Computed values

Within RPBE, ordered GaP0.8As0.2 (Imm2) is found to have a CBM effective mass of 0.09 m0. ZnGaInO4 (R3m) (under uniaxial strain of -1.5% in the [0001] direction) was studied in GGA-PBEsol, where its CBM effective mass equals 0.19 m0. In experiments on unstrained ZnGaInO4 (amorphous), the electron mass is 0.34 m_e.